{"compound": "Cs₂BaV₂O₇", "space_group": "R3̄m", "method": "HSE06", "calculated band gap Eg [eV]": 5.09}
{"compound": "SrLaMnTaO₆", "space_group": "Pc", "method": "HSE06", "calculated band gap Eg [eV]": 4.09}